Simulation summary

Crystal & Symmetry & Case & Theory & Result \\
\hline
Ba$_2$ZrPbO$_6$ & #225 & +0.75% biaxial strain in the (111) plane & GGA-PBEsol & V/N 15 A^3/atom \\
YAs & Fm-3m & on the lattice of YSb & PBE+SOC & mean density of states in a window of roughly ±0.2 eV centred on E$_F$ 0.087 states/eV per atom \\